Computed values

r2SCAN with a full core hole gives an O atom (neighbours Zn at 1.92 Å (which has 4 O), Zn at 1.95 Å (5 O), In at 2.33 Å (5 O)) in a-InGaZnO4 obtained at a quenching rate of 3 K ps⁻¹ (defect-free, melt-quenched sample 2, broadened by 1 eV, energy scale aligned to the experimental peak of ZnO) (remark: not checked against measurements; a learned potential made the glass) a peak cross-section of the O K-edge absorption (1st of 3 peaks) of 0.99 Mb, a peak cross-section of the O K-edge absorption (2nd of 3 peaks) of 0.51 Mb and a peak cross-section of the O K-edge absorption (3rd of 3 peaks) of 0.54 Mb.